{"formula": "orthorhombic ordered Al0.25In0.75Sb0.5P0.5", "sg": "Cmm2", "case": "at 3 GPa", "xc": "DFT (PBEsol)", "a [angstrom]": 8.429, "b-axis length [angstrom]": 8.510, "unit-cell edge length c [angstrom]": 6.012, "volumetric mass density [g/cc]": 5.212, "mean distance to the closest neighbouring atom [angstrom]": 2.501}
{"formula": "NiZnGa2", "sg": "P-3m1", "case": "at 4 GPa", "xc": "DFT (PBEsol)", "a [angstrom]": 3.784, "unit-cell edge length c [angstrom]": 4.787, "volumetric mass density [g/cc]": 7.370, "mean distance to the closest neighbouring atom [angstrom]": 2.389, "shortest Ga nearest-neighbour distance [angstrom]": 2.388, "longest Ga–neighbour distance in the first coordination sphere [angstrom]": 2.913}
{"formula": "orthorhombic FePt2Ni", "sg": "Cmmm", "xc": "DFT (PBEsol)", "a [angstrom]": 5.403, "b-axis length [angstrom]": 7.177, "unit-cell edge length c [angstrom]": 2.696, "volumetric mass density [g/cc]": 16.03, "mean distance to the closest neighbouring atom [angstrom]": 2.619, "observed": "FePt2Ni (ferronickelplatinum, P4/mmm): density 15.39 g/cm³ (calculated from X-ray cell)"}
{"formula": "monoclinic GeZrO4", "sg": "P2_1/m", "case": "+2% uniaxial strain along [010]", "xc": "DFT (PBE)", "a [angstrom]": 5.638, "b-axis length [angstrom]": 3.789, "unit-cell edge length c [angstrom]": 7.041, "volumetric mass density [g/cc]": 5.171, "mean distance to the closest neighbouring atom [angstrom]": 1.857, "shortest Zr nearest-neighbour distance [angstrom]": 1.936}
{"formula": "orthorhombic Ga5N2As3", "sg": "Imm2", "xc": "r2SCAN meta-GGA", "a [angstrom]": 3.684, "b-axis length [angstrom]": 18.79, "unit-cell edge length c [angstrom]": 5.076, "volumetric mass density [g/cc]": 5.684, "mean distance to the closest neighbouring atom [angstrom]": 2.141, "shortest N nearest-neighbour distance [angstrom]": 1.978}
{"formula": "tetragonal ordered Ba0.5Ca0.5WO4", "sg": "I-4", "case": "at 15 GPa", "xc": "r2SCAN meta-GGA", "a [angstrom]": 5.261, "unit-cell edge length c [angstrom]": 11.14, "volumetric mass density [g/cc]": 7.247, "mean distance to the closest neighbouring atom [angstrom]": 1.888}
{"formula": "monoclinic Cd6ZnSTe6", "sg": "Cm", "case": "+0.5% biaxial strain in the (100) plane", "xc": "DFT (PBEsol)", "a [angstrom]": 14.79, "b-axis length [angstrom]": 4.501, "unit-cell edge length c [angstrom]": 13.49, "volumetric mass density [g/cc]": 5.713, "mean distance to the closest neighbouring atom [angstrom]": 2.684, "shortest Cd nearest-neighbour distance [angstrom]": 2.537}
{"formula": "trigonal HfTiVN3", "sg": "P3m1", "xc": "DFT (PBE)", "remark": "doubtful", "a [angstrom]": 3.075, "unit-cell edge length c [angstrom]": 7.375, "volumetric mass density [g/cc]": 8.780, "mean distance to the closest neighbouring atom [angstrom]": 2.140, "shortest V nearest-neighbour distance [angstrom]": 2.105, "longest V–neighbour distance in the first coordination sphere [angstrom]": 2.135}
{"formula": "cubic ordered Al0.25Ga0.75Sb", "sg": "P-43m", "xc": "DFT (PBE)", "a [angstrom]": 6.219, "volumetric mass density [g/cc]": 4.994, "mean distance to the closest neighbouring atom [angstrom]": 2.692, "shortest Sb nearest-neighbour distance [angstrom]": 2.692, "longest Sb–neighbour distance in the first coordination sphere [angstrom]": 2.695}
{"formula": "tetragonal Mg4CBr4", "sg": "I4/mmm", "case": "at 6 GPa", "xc": "r2SCAN meta-GGA", "a [angstrom]": 4.629, "unit-cell edge length c [angstrom]": 15.30, "volumetric mass density [g/cc]": 4.344, "mean distance to the closest neighbouring atom [angstrom]": 2.506, "shortest Br nearest-neighbour distance [angstrom]": 2.802, "longest Br–neighbour distance in the first coordination sphere [angstrom]": 2.809}
{"formula": "tetragonal ordered Hf0.5Zr0.5O2", "sg": "I4_1/amd", "xc": "DFT (PBE)", "a [angstrom]": 5.100, "unit-cell edge length c [angstrom]": 10.20, "volumetric mass density [g/cc]": 8.355, "mean distance to the closest neighbouring atom [angstrom]": 2.205}
{"formula": "trigonal ordered AlTe0.5Se0.25S0.25", "sg": "P3m1", "case": "at 8 GPa", "xc": "PBE+D3(BJ)", "a [angstrom]": 3.697, "unit-cell edge length c [angstrom]": 15.27, "volumetric mass density [g/cc]": 4.356, "mean distance to the closest neighbouring atom [angstrom]": 2.442, "shortest Te nearest-neighbour distance [angstrom]": 2.556, "longest Te–neighbour distance in the first coordination sphere [angstrom]": 2.557}
{"formula": "tetragonal SbAlO3", "sg": "P4mm", "case": "at 0.5 GPa", "xc": "rev-vdW-DF2", "a [angstrom]": 3.589, "unit-cell edge length c [angstrom]": 4.459, "volumetric mass density [g/cc]": 5.689, "mean distance to the closest neighbouring atom [angstrom]": 1.910, "shortest O nearest-neighbour distance [angstrom]": 1.767, "longest O–neighbour distance in the first coordination sphere [angstrom]": 1.883}
{"formula": "LaCuOS", "sg": "P4/nmm", "xc": "DFT (PBE)", "a [angstrom]": 3.995, "unit-cell edge length c [angstrom]": 8.556, "volumetric mass density [g/cc]": 6.091, "mean distance to the closest neighbouring atom [angstrom]": 2.394, "observed": "a = 3.999, c = 8.53 Å (X-ray diffraction), density 6.14 g/cm³ (measured density)"}
{"formula": "CaTi2Pb2", "sg": "P4/nmm", "xc": "DFT (PBEsol)", "a [angstrom]": 4.438, "unit-cell edge length c [angstrom]": 12.78, "volumetric mass density [g/cc]": 7.261, "mean distance to the closest neighbouring atom [angstrom]": 2.910, "shortest Ti nearest-neighbour distance [angstrom]": 2.731, "longest Ti–neighbour distance in the first coordination sphere [angstrom]": 3.138}
{"formula": "Dy2FeGe3", "sg": "P63/mmc", "xc": "DFT (PBE)", "a [angstrom]": 8.364, "unit-cell edge length c [angstrom]": 7.804}